Calculated properties

chromium aluminum silicide (CrAlSi) (P4/nmm, No. 129); DFT (r2SCAN); volume per atom: 13 Å³/atom
sodium silver iodide (Na2AgI4) (Cm, No. 8); DFT (r2SCAN); volume per atom: 36 Å³/atom
sodium lithium aluminum hydride (Na2LiAlH6) (Fm-3m, No. 225); DFT (r2SCAN); volume per atom: 10 Å³/atom
barium platinum nitride (Ba4PtN2) (P2/m, No. 10); r2SCAN+rVV10; volume per atom: 29 Å³/atom